1. pristine Mo(110), reaction MoCl5 → MoCl4* + Cl* at a full inhibitor layer of acetic acid (bound by AcOH → C2H3O* + O* + ½ H2; 3.9 per nm²), in-plane cell area 1.54 nm²: rev-vdW-DF2//r2SCAN+rVV10 (remark: not checked against measurements; from a constrained structure, not a true saddle) transition-state energy (relative to the separated reactants) -1.92 eV
2. sapphire (Al2O3), point defect Hf_Al, charge 0, spin 1/2, about C3 symmetry, nucleus: Al with 6 O at 1.85 to 1.99 Å, 5.02 Å from the atom with the most spin, mean of 3 alike: HSE06 (remark: the isotropic part lacks core polarization) principal ²⁷Al hyperfine value (smallest in size) 3.66 MHz, principal ²⁷Al hyperfine value (middle in size) 3.81 MHz, principal ²⁷Al hyperfine value (largest in size) 4.74 MHz
3. single gas-phase pair of neutral Sn and Ir atoms, lowest electronic state found, positive when Ir carries the partial positive charge: scalar-relativistic r2SCAN dipole moment (1.5 Å apart) -1.31 D, dipole moment (1.6 Å apart) -1.30 D, dipole moment (1.8 Å apart) -0.22 D, dipole moment (2 Å apart) -0.45 D, dipole moment (2.2 Å apart) -0.85 D
4. a-In-Ga-Zn-O (In:Ga:Zn = 4:1:1) containing an O_i defect, site-averaged: HSE06 (remark: a learned potential made the glass; not checked against measurements, and a related check on crystals missed) transition level above valence band (0/-2) 1.53 eV
5. rhodium gallium arsenide Rh5Ga2As (space group Pbam, orthorhombic), after r2SCAN structural relaxation, unit cell with c < a < b: LAK + Boltzmann transport with a constant mean free path (remark: the same calculation in r2SCAN missed its lab check) apparent carrier density from the size of the mean Hall coefficient at 295 K 7.36 ×10²² cm⁻³, Hall mobility at 295 K per nm of mean free path 0.476 cm²/(V s)
6. (2×1)-reconstructed Si(100) surface with each dimer capped by one OH and one H and all OH on the same side of the row, band of the O-H stretch of OH bonded to Si (2 modes per cell) at the reacting site before the step O-H* + MoO2Cl2 → O-MoO2Cl* + HCl, 1.2 nm² per periodic cell: PBEsol (remark: not checked against measurements; rough, from few k-points) infrared intensity (per cell, summed over both in-plane directions) 140 km/mol
7. amorphous In-Zn oxide (In:Zn = 1:1), O atom (bonded to 2 In and 2 Zn; 3.07 Å from the defect) at interstitial H (charge -1; as H on metal; nearest metals Zn at 1.6 Å, In at 2.1 Å, In at 2.3 Å, Zn at 2.6 Å and Zn at 3.1 Å): r²SCAN (remark: not checked against measurements; a learned potential made the glass; usually not the lowest form at this charge; includes a lasting rearrangement of the glass; without the cell's charged background, about 0.2 eV higher per unit of positive charge; with the core hole its sign may differ) initial-state O 1s binding-energy shift (relative to its element's mean in the defect-free film) -0.03 eV, initial-state O 1s binding-energy shift (relative to the same atom without the defect) 0.14 eV
8. wurtzite GaN (space group P63mc), Sc on Ga's site: HSE06 only stable charge 0.00 e